Task: estimate the DFT-PBEsol result for Al substituting for Ge (next to 3 Ge and 1 Si) in Ge3Si2C (P3m1) (1 in 12).
Answer: density of states within about 0.4 eV of the Fermi level 0.131 states/eV per atom

Task: estimate the DFT-PBE result for As-site In (In_As) in Mo6GaAs (Pm-3, No. 200) (1/4 substitution).
Answer: density of states within about 0.4 eV of the Fermi level 0.524 states/eV per atom